First-principles data

ZnAl2Se2S2 (P2, monoclinic) / r2SCAN / highest zone-centre vibration of the computed cell 453.6 cm⁻¹ / energy of mixing from ZnAl2Se4 and ZnAl2S4 in the P-42m structure 5.903 meV/atom